Calculated properties

Crystal & Space group & System & Theory & Longest distance from K to its first shell of neighbours [Å] & Strain normal to the (001) plane [%] \\
\hline
K1 Na1 O6 Ta2 & Amm2, no. 38 & +3% equibiaxial strain in (001) & PBEsol & 2.891 & -2.070 \\